Simulation summary

We ran r2SCAN+rVV10 on a free-standing (100) film of 8 cation layers cut from non-polar orthorhombic (Pbcn) ZrO2 (indexed on a 5.0 × 5.6 × 5.2 Å cell, bare) (remark: the same calculation in HSE06 missed its lab check; the Pbcn crystal isn't quite a minimum; it may have no barrier to the lower form; only metastable; the k-mesh can miss a band edge) and found that its ionisation energy (from the bulk band edge, mean of both faces) is 8.04 eV.
We ran one-shot HSE06 on r2SCAN+rVV10 orbitals and geometries on an unsupported 12-cation-layer Hf0.5Zr0.5O2 (010) slab cleaved from the monoclinic P21/c phase (Hf and Zr ordered on alternating planes, unpassivated) (remark: this method missed its lab check; the k-mesh can miss a band edge) and found that its ionisation energy (from the bulk band edge, face with the higher vacuum level) is 8.91 eV and its ionisation energy (from the bulk band edge, face with the lower vacuum level) is 8.83 eV.
When an isolated slab with 6 metal-atom layers built from bulk ferroelectric Pca21 HfO2 in the (001) orientation (substitutional N (positive side) and F (negative side) on O sites, 1 of each per 26 Å², polar c-axis) is calculated with one-shot HSE06 on r2SCAN+rVV10 orbitals and geometries (remark: not checked against measurements; the k-mesh can miss a band edge), the ionisation energy (polarization's positive face) is 7.64 eV, the ionisation energy (polarization's negative face) is 7.97 eV, the electron affinity (polarization's positive face) is 2.84 eV, the electron affinity (polarization's negative face) is 3.17 eV and the calculated band gap (counting any surface states) is 4.80 eV.